Calculated properties

Calculations on an ordered monolayer of the carboxylic acid C12H22O2 (R-COOH → RCOO* + ½ H2, R = undec-10-enyl) on pristine (110) facet of Mo (3.58 molecules per square nanometre, with 1 in the computational cell) with rev-vdW-DF2 (remark: this kind of calculation missed its lab check; a carboxylate has bent over, and binds through its carbon too) yield a monolayer thickness (from the uncoated surface's top atom to the molecules', not counting H) of 11.0 Å.

With rev-vdW-DF2, we obtain for an ordered monolayer of the phosphonic acid C6H2F5O3P (R-PO(OH)2 → RPO3H* + ½ H2, R = pentafluorophenyl) on pristine (111) facet of Ir (3.14 molecules per square nanometre, with 2 in the computational cell) (remark: this kind of calculation missed its lab check) a monolayer thickness (from the uncoated surface's top atom to the molecules', not counting H) of 8.6 Å.

With rev-vdW-DF2, we obtain for an ordered monolayer of C6H6O (R-OH → RO* + ½ H2, R = phenyl) on bare Ta(110) (5.21 molecules per nm², 2 per cell) (remark: this kind of calculation missed its lab check) a monolayer thickness (from the uncoated surface's top atom to the molecules', not counting H) of 5.5 Å.

With rev-vdW-DF2, we obtain for an ordered monolayer of the sulfonic acid C4H10O3S (R-SO3H → RSO3* + H*, R = butyl, H* on a surface anion) on clean rutile SnO$_{2}$ (110) surface (3.11 molecules per square nanometre, with 2 in the computational cell) (remark: this kind of calculation missed its lab check; sensitive to the slab's thickness) a monolayer thickness (from the uncoated surface's top atom to the molecules', not counting H) of 4.5 Å.

Calculations on an ordered monolayer of the phosphonic acid C8H19O3P (R-PO(OH)2 → RPO3* + H2, R = octyl) on bare Rh(111) (3.22 molecules per nm², 1 per cell) with rev-vdW-DF2 (remark: this kind of calculation missed its lab check) yield a monolayer thickness (from the uncoated surface's top atom to the molecules', not counting H) of 9.5 Å.

Calculations on an ordered monolayer of the carboxylic acid C7H6O2 (R-COOH → RCOO* + ½ H2, R = phenyl) on pristine (111) facet of Pd (5.09 molecules per square nanometre, with 2 in the computational cell) with rev-vdW-DF2 (remark: this kind of calculation missed its lab check; r2SCAN+rVV10's magnetism here may be an artefact; without spin, though the layer may be magnetic) yield a monolayer thickness (from the uncoated surface's top atom to the molecules', not counting H) of 6.9 Å.

Calculations on an ordered monolayer of the thiol C18H38S (R-SH → RS* + ½ H2, R = octadecyl) on pristine (0001) facet of Ru (4.54 molecules per square nanometre, with 2 in the computational cell) with rev-vdW-DF2 (remark: this kind of calculation missed its lab check) yield a monolayer thickness (from the uncoated surface's top atom to the molecules', not counting H) of 20.4 Å.

Calculations on an ordered monolayer of the thiol C18H38S (R-SH → RS* + ½ H2, R = octadecyl) on pristine (110) facet of Cu (5.58 molecules per square nanometre, with 1 in the computational cell) with rev-vdW-DF2 (remark: this kind of calculation missed its lab check; without the metal adatoms that real thiolates bind) yield a monolayer thickness (from the uncoated surface's top atom to the molecules', not counting H) of 23.0 Å.

Calculations on an ordered monolayer of the thiol C18H38S (R-SH → RS* + ½ H2, R = octadecyl) on bare Al(111) (4.15 molecules per nm², 2 per cell) with rev-vdW-DF2 (remark: this kind of calculation missed its lab check) yield a monolayer thickness (from the uncoated surface's top atom to the molecules', not counting H) of 19.2 Å.

Calculations on an ordered monolayer of the thiol C10H5F17S (R-SH → RS* + H*, R = 1H,1H,2H,2H-perfluorodecyl, H* on a surface anion) on clean rutile GeO$_{2}$ (110) surface (2.24 molecules per square nanometre, with 2 in the computational cell) with rev-vdW-DF2 (remark: this kind of calculation missed its lab check; sensitive to the slab's thickness) yield a monolayer thickness (from the uncoated surface's top atom to the molecules', not counting H) of 9.9 Å.

Calculations on an ordered monolayer of the phosphonic acid C10H6F17O3P (R-PO(OH)2 → RPO3* + H2, R = 1H,1H,2H,2H-perfluorodecyl) on bare Au(111) (2.29 molecules per nm², 1 per cell) with rev-vdW-DF2 (remark: this kind of calculation missed its lab check; without the herringbone reconstruction) yield a monolayer thickness (from the uncoated surface's top atom to the molecules', not counting H) of 11.8 Å.

With rev-vdW-DF2, we obtain for an ordered monolayer of the thiol C10H5F17S (R-SH → RS* + H*, R = 1H,1H,2H,2H-perfluorodecyl, H* on a surface anion) on clean rutile TiO$_{2}$ (110) surface (3.49 molecules per square nanometre, with 2 in the computational cell) (remark: this kind of calculation missed its lab check; sensitive to the slab's thickness; protons moved, so the layer isn't quite the equation's product) a monolayer thickness (from the uncoated surface's top atom to the molecules', not counting H) of 13.5 Å.

Calculations on an ordered monolayer of the sulfonic acid C10H5F17O3S (R-SO3H → RSO3* + H*, R = 1H,1H,2H,2H-perfluorodecyl, H* on a surface anion) on bare AlN(10-10) surface (2.16 molecules per square nanometre, with 1 in the computational cell) with rev-vdW-DF2 (remark: this kind of calculation missed its lab check) yield a monolayer thickness (from the uncoated surface's top atom to the molecules', not counting H) of 10.5 Å.

Calculations on an ordered monolayer of the alcohol C18H38O (R-OH → RO* + H*, R = octadecyl, H* on a surface anion) on β-Ga$_{2}$O$_{3}$, clean (010) surface (1.46 molecules per square nanometre, with 1 in the computational cell) with rev-vdW-DF2 (remark: this kind of calculation missed its lab check; includes a rearrangement of the surface) yield a monolayer thickness (from the uncoated surface's top atom to the molecules', not counting H) of 7.6 Å.

Calculations on an ordered monolayer of the thiol C4H10S (R-SH → RS* + H*, R = butyl, H* on a surface anion) on bare RuO$_{2}$(110) surface (5.1 molecules per square nanometre, with 2 in the computational cell) with rev-vdW-DF2 (remark: this kind of calculation missed its lab check; r2SCAN+rVV10's magnetism here may be an artefact; without spin, though the layer may be magnetic) yield a monolayer thickness (from the uncoated surface's top atom to the molecules', not counting H) of 6.1 Å.

With rev-vdW-DF2, we obtain for an ordered monolayer of the phosphonic acid C11H26NO3P (R-PO(OH)2 → RPO3H* + H*, R = 11-aminoundecyl, H* on a surface anion) on bare w-ZnO(10-10) (2.39 molecules per square nanometre, with 2 in the computational cell) (remark: this kind of calculation missed its lab check; protons moved, so the layer isn't quite the equation's product) a monolayer thickness (from the uncoated surface's top atom to the molecules', not counting H) of 10.1 Å.

With rev-vdW-DF2, we obtain for an ordered monolayer of the carboxylic acid C11H5F17O2 (R-COOH → RCOO* + H*, R = 1H,1H,2H,2H-perfluorodecyl, H* on a surface anion) on bare GaN(10-10) (2.03 molecules per nm², 1 per cell) (remark: this kind of calculation missed its lab check) a monolayer thickness (from the uncoated surface's top atom to the molecules', not counting H) of 9.5 Å.

Calculations on an ordered monolayer of the amine C18H39N (R-NH2 → RNH2*, R = octadecyl) on pristine (0001) facet of Re (5.08 molecules per square nanometre, with 1 in the computational cell) with rev-vdW-DF2 (remark: this kind of calculation missed its lab check) yield a monolayer thickness (from the uncoated surface's top atom to the molecules', not counting H) of 21.9 Å.

With rev-vdW-DF2, we obtain for an ordered monolayer of the thiol C18H38S (R-SH → RS* + ½ H2, R = octadecyl) on bare WC(0001), ending in W (5.47 molecules per square nanometre, with 2 in the computational cell) (remark: this kind of calculation missed its lab check) a monolayer thickness (from the uncoated surface's top atom to the molecules', not counting H) of 22.6 Å.

With rev-vdW-DF2, we obtain for an ordered monolayer of the amine C12H27N (R-NH2 → RNH2*, R = dodecyl) on pristine (111) facet of Ag (3.97 molecules per square nanometre, with 2 in the computational cell) (remark: this kind of calculation missed its lab check) a monolayer thickness (from the uncoated surface's top atom to the molecules', not counting H) of 12.6 Å.

Calculations on an ordered monolayer of the sulfonic acid C18H38O3S (R-SO3H → RSO3* + ½ H2, R = octadecyl) on pristine (111) facet of Pt (4.28 molecules per square nanometre, with 2 in the computational cell) with rev-vdW-DF2 (remark: this kind of calculation missed its lab check; includes a rearrangement of the surface) yield a monolayer thickness (from the uncoated surface's top atom to the molecules', not counting H) of 20.2 Å.

With rev-vdW-DF2, we obtain for an ordered monolayer of the amine C12H27N (R-NH2 → RNH2*, R = dodecyl) on bare TiC(100) surface (3.57 molecules per square nanometre, with 1 in the computational cell) (remark: this kind of calculation missed its lab check) a monolayer thickness (from the uncoated surface's top atom to the molecules', not counting H) of 11.2 Å.

With rev-vdW-DF2, we obtain for an ordered monolayer of the carboxylic acid C9H18O2 (R-COOH → RCOO* + ½ H2, R = octyl) on pristine (110) facet of Nb (5.21 molecules per square nanometre, with 2 in the computational cell) (remark: this kind of calculation missed its lab check; a carboxylate has bent over, and binds through its carbon too) a monolayer thickness (from the uncoated surface's top atom to the molecules', not counting H) of 12.1 Å.

With rev-vdW-DF2, we obtain for an ordered monolayer of the alcohol C4H10O (R-OH → RO* + H*, R = butyl, H* on a surface anion) on bare tetragonal SrTiO3(001), SrO-ended (3.3 molecules per square nanometre, with 1 in the computational cell) (remark: this kind of calculation missed its lab check) a monolayer thickness (from the uncoated surface's top atom to the molecules', not counting H) of 3.5 Å.

With rev-vdW-DF2, we obtain for an ordered monolayer of the amine C18H39N (R-NH2 → RNH2*, R = octadecyl) on pristine (111) facet of Ni (5.5 molecules per square nanometre, with 2 in the computational cell) (remark: this kind of calculation missed its lab check) a monolayer thickness (from the uncoated surface's top atom to the molecules', not counting H) of 23.5 Å.